At the PBEsol level, Cd3Sn3S2Se4 (P-3m1) (remark: without LO-TO splitting) shows a maximum zone-center phonon frequency (no LO-TO splitting) of 226 cm⁻¹. According to r²SCAN, Mg2SSe (P-4m2) (+1.5% biaxial strain in the (100) plane, other dimensions held) has a mean nearest-neighbour distance of 2.512 Å, a shortest S–X distance (X in the first shell) of 2.488 Å and a longest S bond length in the first coordination shell of 2.497 Å. According to PBEsol, Ga2AlPSb2 (Imm2) has a V/N of 25.6 Å^3/atom. According to HSE06, RuCu₃Ni₂Pt₂ (Fmmm, no. 69) has a V/N of 12.6 Å^3/atom.